DFT results

Within OFR2, In₂BiTe (space group R-3m, no. 166) is found to have a formation energy from the elements of -0.17 eV/atom.

Ti2CoSi (space group F-43m) was studied in HSE06 hybrid DFT (remark: doubtful), where its magnetization M equals 0.75 μB/atom.

Within r2SCAN meta-GGA, ScNaTe₂ (space group P-42₁m, no. 113) is found to have an orientationally averaged effective hole mass (harmonic average) of 0.371 m0.

Within HSE06 hybrid DFT, PdRh₃ (space group P4/mmm, no. 123) is found to have a density of states within about 0.2 eV of the Fermi energy of 1.049 states/eV per atom and an average band velocity magnitude at EF of 4.566 10⁵ m/s.